- rhombohedral SrBiO3 (R-3, No. 148): r²SCAN formation energy -1.97 eV per atom
- orthorhombic TaZr2W2Mo (Amm2, No. 38): GAM formation energy 0.16 eV per atom
- tetragonal Rh2CuInB (P4/mmm, No. 123): HSE06 (remark: doubtful: it includes the strain energy of another functional's geometry) formation energy -0.45 eV per atom
- rhombohedral In3GaN3Sb (R3m, No. 160): PBEsol formation energy 0.09 eV per atom
- trigonal Pt3Ag2Cu (P-3m1, No. 164): r²SCAN formation energy -0.11 eV per atom
- tetragonal Zr2Pd2Ag2InAl (P-4m2, No. 115): r²SCAN formation energy -0.50 eV per atom
- tetragonal Rh2CoAl3 (P4/mmm, No. 123): MS0 formation energy -1.06 eV per atom
- tetragonal CsCaTlF4 (I4mm, No. 107): HSE06 formation energy -3.01 eV per atom
- hexagonal Nb5C2N3 (P-6m2, No. 187): PET-OMat-S (machine-learned potential) formation energy -0.81 eV per atom
- triclinic Ba4As5P7 (P1, No. 1): HSE06 formation energy -0.74 eV per atom
- orthorhombic Fr2CsRbPt2H4 (Amm2, No. 38): PBEsol formation energy -0.26 eV per atom
- tetragonal Sr2PBr (I4_1/amd, No. 141): r²SCAN formation energy -1.85 eV per atom